rev-vdW-DF2 predicts that Si(CH3)3Cl(ads) on clean Ru(0001) (coverage 0.99 per nm², reacted: split into SiC3H9 (on Ru) and Cl (on Ru), 1 Si-Cl bond opened) (remark: the same calculation in r2SCAN+rVV10 missed its lab check; other products may be lower) has a reactive adsorption energy from the gas (negative if exothermic) of -1.90 eV. B3LYP-D4/C-PCM with 12 explicit outer waters predicts that aqueous [Ni(C6H5O7)(OH)(H2O)2]²⁻ (octahedral, triplet, ligand bound by 1 alcohol OH and 2 carboxyl O, protonated at coordinated alcohol O; ligand, in any protonation state: citrate) has a mean bond length from Ni to the ligand's carboxyl O of 2.091 Å, a mean bond length from Ni to the ligand's alcohol OH of 2.095 Å, a mean bond length from Ni to hydroxide of 2.027 Å, a mean bond length from Ni to water of 2.125 Å, a number of hydrogen bonds donated to the outer waters of 4 and a number of hydrogen bonds accepted from the outer waters of 12. DFT-r2SCAN gives an O atom (bonded to 1 In, 2 Ga and 1 Zn at 1.85 to 2.40 Å) in amorphous InGaZnO$_{4}$ (a-InGaZnO$_{4}$) (defect-free, melt-quenched sample 1) (remark: such values missed their lab check; a learned potential made the glass) a quadrupole coupling C_Q of ¹⁷O of 3.98 MHz and a field-gradient asymmetry η of 0.70. r2SCAN+rVV10 predicts that the Mo(110)/wz-AlN(0001)/Mo(110) heterostructure under short-circuit conditions (6 cation layers thick, bcc Mo strained to match the film, abrupt interfaces, single domain) (remark: the same calculation in HSE06 missed its lab check; the film is so thin that its interfaces distort its middle) has an electron barrier (interface that the polarization points away from) of 2.28 eV, an electron barrier (interface that the polarization points toward) of 2.92 eV, a hole barrier (interface that the polarization points away from) of 2.67 eV and a hole barrier (interface that the polarization points toward) of 2.03 eV. transition-state theory on optB88-vdW//r2SCAN+rVV10 predicts that the reaction RuO4 → RuO3* + O* at a full inhibitor layer of butylamine (bound by BuNH2 → C4H10N* + ½ H2; 5.6 per nm²) on bare TiN(100) (1.78 nm² cell, gas at 10 Pa) (remark: not checked against measurements; an unconfirmed saddle; other bonds change too; the inhibitors move aside, over an unknown barrier; with estimated vibrations) has a log10 of the reverse rate constant in s⁻¹ (250 °C) of 11.6 and a log10 of the reaction probability per collision (250 °C) of 0.0. r2SCAN-D4//ωB97X-D3(BJ) predicts that the vapor-phase elimination of atomic Br from ReBr$_{4}$ to give ReBr$_{3}$ (remark: not checked against measurements) has a bond dissociation energy at 0 K of 2.94 eV. rev-vdW-DF2 on r2SCAN+rVV10 geometries predicts that the reaction Ti-O + H2O → Ti-OH + H-O of one molecule with one Ti-O bond in amorphous SrTiO3 (at one 1.83 Å bond picked as typical, with the attacked Ti bonded to 5 O, and the leaving O to 2 Ti and 2 Sr at angles of 90°, 94° and 129° to the bond) (remark: barely checked against measurements; a learned potential made the glass; other bonds change too; probably about 0.2 eV too low, to judge by coupled cluster on molecules; the search is unsure in glasses with a metal; includes the molecule's move from another atom, where it may react more easily; the attacked bond doesn't fully break) has an activation barrier (from the molecule's lowest state beside the bond) of 0.91 eV. optB88-vdW//rev-vdW-DF2 predicts that BHCl adsorbed on Mo(110) (remark: the same calculation in rev-vdW-DF2 missed its lab check) has a formation energy (against BH3(g), HCl(g) and H2(g)) of -2.87 eV. ωB97X-D3(BJ) predicts that gaseous TeCl4 (name: tellurium tetrachloride) has a Hirshfeld charge on the Te atom of 0.63 e, a least positive Hirshfeld charge on one Cl atom of -0.25 e and a most positive Hirshfeld charge on one Cl atom of -0.06 e. DFT-PBEsol predicts that wurtzite GaN with Ca on 16.7% of the cation sites and Si on 16.7% of the cation sites ((0001) film at +2% biaxial strain, one quasi-random Ga32Ca8Si8N48 cell, single domain) (remark: not checked against measurements) has an elastic constant C11 of 235 GPa, an elastic constant C12 of 93 GPa, an elastic constant C13 of 90 GPa, an elastic constant C33 of 247 GPa and an elastic constant C44 of 78 GPa. PBE0-D3(BJ)//ωB97X-D3(BJ) predicts that the gas-phase abstraction reaction of H atoms with SiH$_{4}$ to give SiH$_{3}$ and H$_{2}$ (remark: the same calculation in ωB97M-V missed its lab check on activation energies) has an activation enthalpy at 298 K (from separated reactants, doublet path) of 0.3 kJ/mol. PBEsol ΔSCF on r2SCAN+rVV10 geometries gives an I atom (bonded to Hf; one of 4 alike) of intact adsorbed HfI4 on hydroxylated α-quartz SiO$_{2}$(0001) (9.7 geminal OH/nm²) (adsorbed at an areal density of 0.70/nm²) (remark: not checked against measurements) a core-level I 3d5/2 binding-energy shift (relative to I bonded to Hf in gaseous HfI4) of -1.14 eV. optB88-vdW//rev-vdW-DF2 predicts that Al-terminated γ-TiAl(110) bearing an OH adlayer (slab cell with a surface area of 1.37 nm²) (remark: not checked against measurements; the surface itself rearranges; lies above a mixture of thinner and denser layers in rev-vdW-DF2) has a mean formation energy per adsorbate (4.4 per nm², against H2O(g) and H2(g)) of -1.54 eV and a mean formation energy per adsorbate (6.6 per nm², against H2O(g) and H2(g)) of -1.55 eV. harmonic transition-state theory on RPBE//rev-vdW-DF2 predicts that splitting of Al(CH$_{2}$CHCH$_{2}$)(C$_{2}$H$_{5}$)* into Al(C$_{2}$H$_{5}$)* + CH$_{2}$CHCH$_{2}$* on the mixed aluminum/cobalt-terminated CoAl(110) surface has a log10 of the forward rate constant in s⁻¹ (200 °C) of 10.4, a log10 of the forward rate constant in s⁻¹ (300 °C) of 10.8, a log10 of the forward rate constant in s⁻¹ (400 °C) of 11.1 and a log10 of the backward rate constant in s⁻¹ (300 °C, per site at unit coverages) of 7.2. DFT-r2SCAN predicts that monoclinic (P21/c) Hf0.5Zr0.5O2 with Cd on 3.12% of the cation sites and compensating vacancies on 1.56% of the O sites (stress-free, one quasi-random Zr16Hf15CdO63 cell) has a mean static permittivity (at fixed strain) of 18.7, a lowest principal static permittivity (at fixed strain) of 15.6, a middle principal static permittivity (at fixed strain) of 19.7 and a highest principal static permittivity (at fixed strain) of 20.9. r2SCAN+rVV10 gives the reaction O-H* + Mo(NtBu)2(NMe2)2 → O-Mo(NtBu)2(NMe2)* + HNMe2 (Mo(NtBu)2(NMe2)2 = bis(tert-butylimido)bis(dimethylamido)molybdenum) at a full inhibitor layer of (dimethylamino)trimethylsilane (bound by SiMe3(NMe2) + H* → SiC3H9* + C2H7N; 2.7 per nm²) on non-crystalline Al$_{2}$O$_{3}$ with 7.2 surface OH groups per square nanometer (in-plane cell area 1.11 nm²) (remark: not checked against measurements; crowded by its periodic images; one patch of a glass that a learned potential made; the slab has a lower form) an activation barrier (from the adsorbed state) of 2.92 eV. PBE0-D3(BJ)//ωB97X-D3(BJ) gives the gas-phase dissociative ionization e⁻ + nPr → C2H4⁺ + CH3 + 2 e⁻ (parent molecule: propyl radical) (remark: not checked against measurements) a thermochemical threshold energy at 0 K of 11.39 eV. r2SCAN on HSE06 geometries gives C on Si's site next to O on N's site in β-Si3N4 (space group P63/m) (charge 0, spin 1/2, on the N site with 3 Si at a mean 1.73 Å, about Cs symmetry, nucleus: N with 1 C at 1.46 Å and 2 Si at 1.76 to 1.78 Å, 1.46 Å from the atom with the most spin, mean of 2 alike) (remark: the sign means little, as η is near 1) a quadrupole coupling eQVzz/h of ¹⁴N of -3.53 MHz. ωB97M-V//ωB97X-D3(BJ) gives the product complex of the gas-phase reaction Al(CH3CH(CH3)O)(CH3)2 + SiH3OH → Al(OSiH3)(CH3)2 + CH3CH(CH3)OH (singlet; second reactant: a molecular model of a lone silanol, in its smallest model; surface modeled: silica) (remark: not checked against measurements) an enthalpy at 298 K relative to the separated reactants of -118.7 kJ/mol. CCSD(T)//ωB97X-D3(BJ) gives dissociative electron attachment to gas-phase CuI$_{2}$ yielding CuI⁻ + I (remark: not checked against measurements) a thermochemical threshold energy at 0 K of 0.10 eV. r2SCAN+rVV10 gives polar orthorhombic (Pca21) HfO$_{2}$ with Ti on 12.5% of the cation sites (cell relaxed to zero stress, single Hf$_{28}$Ti$_{4}$O$_{64}$ SQS, all units switched together through Pbcm, oxygen penetrating the cation planes) (remark: not checked against measurements) a switching barrier of 134.8 meV per formula unit, an energy of the reversed state relative to the start, with the dopants left in place of -0.2 meV per formula unit and a spontaneous polarization (half the charge switched along c) of 69.5 μC/cm². PBEsol + Boltzmann transport with a constant mean free path predicts that PdBe12 (space group I4/mmm) (r2SCAN structure) (remark: the same calculation in r2SCAN missed its lab check) has an apparent carrier density from the size of the mean Hall coefficient at 295 K of 1.92 ×10²² cm⁻³ and a Hall mobility at 295 K per nm of mean free path of 1.57 cm²/(V s). RPBE//r2SCAN+rVV10 gives initially bare Ni(111), after adsorbing 6.4 H per nm² (0.62 nm² cell) (remark: its electronic state is in doubt; r2SCAN+rVV10 missed its lab check on level shifts) a work function of 4.97 eV and a change in work function from the unmodified surface of 0.05 eV. transition-state theory on r2SCAN+rVV10 gives the reaction MoO2Cl2 → MoO2Cl* + Cl* at a full inhibitor layer of aniline (bound by aniline → C6H6N* + ½ H2; 2.0 per nm²) on bare Co(0001) slab (supercell area 1.47 nm², p$_{gas}$ = 10 Pa) (remark: not checked against measurements; a higher saddle may lie on the way; from a constrained structure, not a true saddle; the inhibitors move aside, over an unknown barrier; with estimated vibrations) a log10 of the reverse rate constant in s⁻¹ (400 °C) of 11.2 and a log10 of the forward rate per site in s⁻¹, ignoring the reverse reaction (400 °C) of 4.2.